First-principles data

Q: What does r2SCAN+rVV10 give for N at the Mo(110)/bilayer graphene coincidence interface (one solute atom per 1.12 nm², matched at 16:22 surface cells, rotated by 6.2°, graphene strained by -0.1% and -2.6%) (remark: not checked against measurements; an idealized interface, with no sites tried inside the graphene)?
A: The segregation energy from an interstitial site in bulk Mo (negative if bound) (most stable site) is -1.65 eV.